| Formula | Symmetry | System | Functional | Result |
|---|---|---|---|---|
| BaSr3Ge2 | Pmc21 | 600 K | r2SCAN meta-GGA | lattice contribution to the thermal conductivity parallel to a 0.54 W m⁻¹ K⁻¹; lattice thermal conductivity along the b axis 0.57 W m⁻¹ K⁻¹; κ_L,c 0.50 W m⁻¹ K⁻¹ |
| BaIn2O4 | P21/c | hole-type charge carriers | r²SCAN + SOC | Seebeck coefficient at 300 K and a carrier concentration of 1e+18 cm⁻³ 663 μV/K; Seebeck coefficient at 300 K and a carrier concentration of 1e+19 cm⁻³ 464 μV/K; Seebeck coefficient at 300 K and a carrier concentration of 1e+20 cm⁻³ 263 μV/K; Seebeck coefficient at 300 K and a carrier concentration of 1e+21 cm⁻³ 46 μV/K |
| PdGa5 | I4/mcm | - | r2SCAN meta-GGA | relative increase in electrical resistivity with temperature at 300 K 0.35 % per K; electrical resistivity at 77 K 4.4 μΩ·cm; lowest 8 nm nanowire resistivity among the three axes at 300 K 17 μΩ·cm; current-weighted MFP at 300 K 8.8 nm; Drude lifetime τ_D at T = 300 K 8.5 fs; electronic thermal conductivity LσT at 300 K (Wiedemann–Franz) 33 W m⁻¹ K⁻¹ |
| YPtP | P-6m2 | - | r2SCAN meta-GGA | thermal pressure coefficient along the a axis at 300 K 4.1 MPa/K; thermal pressure coefficient along the b axis at 300 K 4.1 MPa/K; thermal pressure coefficient along the c axis at 300 K 3.2 MPa/K |